formula; case; theory; remark; result
clean ruthenium (0001) surface; "reaction [C6H5O]* + Hf(NMe2)4 → NMe2* + [C6H5O]Hf(NMe2)3* (Hf(NMe2)4 = tetrakis(dimethylamido)hafnium) at a full inhibitor layer of phenol (bound by phenol → C6H5O* + ½ H2; 2.5 per nm²), 10 Pa gas pressure, 1.57 nm² cell"; transition-state theory on r²SCAN+rVV10; "not checked against measurements; an unconfirmed saddle; the product can fall back, so it assumes a further step that takes 1 s; with estimated vibrations"; "log10 of the net turnover frequency in s⁻¹ at 150 °C, neglecting competing reactions -13.6; log10 of the net turnover frequency in s⁻¹ at 250 °C, neglecting competing reactions -13.5; log10 of the net turnover frequency in s⁻¹ at 350 °C, neglecting competing reactions -14.5"
amorphous SiO₂ surface with an OH density of 4.1 nm⁻²; "reaction O-[C3H9Si]* + AlH3(NMe3) → O-AlH2(NMe3)* + [C3H9Si]H (AlH3(NMe3) = trihydrido(trimethylamine)aluminium) at a full inhibitor layer of (dimethylamino)trimethylsilane (bound by SiMe3(NMe2) + H* → SiC3H9* + C2H7N; 2.8 per nm²), 10 Pa gas pressure, 1.45 nm² cell"; transition-state theory on optB88-vdW//r²SCAN+rVV10; "not checked against measurements; one patch of a glass that a learned potential made; the slab has a lower form; with estimated vibrations"; "log10 of the net turnover frequency in s⁻¹ at 150 °C, neglecting competing reactions -7.7; log10 of the net turnover frequency in s⁻¹ at 250 °C, neglecting competing reactions -6.4; log10 of the net turnover frequency in s⁻¹ at 350 °C, neglecting competing reactions -5.5"
bare W(110); "reaction Hf(NMe2)4 → Hf(NMe2)3* + NMe2* (Hf(NMe2)4 = tetrakis(dimethylamido)hafnium) at a full inhibitor layer of 1-hexene (bound by BuCHCH2 → C6H11* + ½ H2; 3.4 per nm²), less one molecule per cell,, 1.48 nm² cell, gas at 10 Pa"; transition-state theory on r²SCAN+rVV10; "not checked against measurements; the product can fall back, so it assumes a further step that takes 1 s; with estimated vibrations"; "log10 of the net turnover frequency in s⁻¹ at 150 °C, neglecting competing reactions -28.0; log10 of the net turnover frequency in s⁻¹ at 250 °C, neglecting competing reactions -26.5; log10 of the net turnover frequency in s⁻¹ at 350 °C, neglecting competing reactions -25.3"
aminated m-HfO₂(001) (3.8 μ-NH₂ and 3.8 μ-OH per nm²); "reaction C6H6N* + H* → aniline at a full inhibitor layer of aniline (bound by aniline + NH2* → C6H6N* + NH3; 3.8 per nm²), surface cell area 1.06 nm²"; transition-state theory on r²SCAN+rVV10; "this method missed its lab check on layers' densities and losses; the slab has a lower form"; "log10 of the net turnover frequency in s⁻¹ at 150 °C, neglecting competing reactions -1.4; log10 of the net turnover frequency in s⁻¹ at 250 °C, neglecting competing reactions 2.3; log10 of the net turnover frequency in s⁻¹ at 350 °C, neglecting competing reactions 4.8; log10 of the net turnover frequency in s⁻¹ at 450 °C, neglecting competing reactions 6.6"
clean (100)-oriented TiN surface; "reaction Mo(CO)6 → Mo(CO)5* + CO* at a full inhibitor layer of iodoethane (bound by EtI → C2H5* + I*; 1.7 per nm²), less one molecule per cell,, 10 Pa gas pressure, 1.78 nm² cell"; transition-state theory on optB88-vdW//r²SCAN+rVV10; "not checked against measurements; from a constrained structure, not a true saddle; its electronic state is in doubt; the product can fall back, so it assumes a further step that takes 1 s; with estimated vibrations"; "log10 of the net turnover frequency in s⁻¹ at 150 °C, neglecting competing reactions -3.2; log10 of the net turnover frequency in s⁻¹ at 250 °C, neglecting competing reactions -5.2; log10 of the net turnover frequency in s⁻¹ at 350 °C, neglecting competing reactions -6.9"
clean copper (111) surface; "reaction Ru(EtCp)2 → C14H17Ru* + H* (by C-H scission; Ru(EtCp)2 = bis(ethylcyclopentadienyl)ruthenium) at a full inhibitor layer of isopropanol (bound by iPrOH → C3H7O* + ½ H2; 3.4 per nm²), less one molecule per cell,, 10 Pa gas pressure, 1.48 nm² cell"; transition-state theory on optB88-vdW//r²SCAN+rVV10; "not checked against measurements; assumes that the H is carried off; the inhibitors move aside, over an unknown barrier; with estimated vibrations"; "log10 of the net turnover frequency in s⁻¹ at 150 °C, neglecting competing reactions -4.0; log10 of the net turnover frequency in s⁻¹ at 250 °C, neglecting competing reactions -3.4; log10 of the net turnover frequency in s⁻¹ at 350 °C, neglecting competing reactions -2.9"